Simulation summary

When LiNbO3 (R3c) is measured, the band gap is 4.19 eV (ultraviolet reflectivity). At the GW (G₀W₀@PBE) level, ferroelectric LiNbO3 in R3c shows a computed band gap of 5.04 eV.

At the r2SCAN meta-GGA level, a sheet of InTe (two layers, parallel, Te over Te) (remark: doubtful: it includes the strain energy of another functional's geometry) shows a binding energy of the two layers of -0.010 J/m².

Experimentally, SrTiO3 (Pm-3m) has a density of 5.13 g/cm³ (synthetic) and a = 3.9 Å (cubic). At the DFT (PBEsol) level, cubic perovskite strontium titanate shows a density of 5.141 g/cm³, a mean distance to the nearest neighbour of 2.111 Å, a lattice constant a of 3.899 Å and a mean distance from Sr to its 12 nearest neighbours of 2.757 Å.

According to PBE+D3(BJ), a sheet of VS2 (two layers, parallel, S over a hollow) has a density of states within about 0.2 eV of the Fermi level of 0.396 states/eV per atom, a spin polarisation near the Fermi level of -27.37 %, a largest spin moment on one atom of 0.817 μB and a binding energy of the two layers of 0.560 J/m².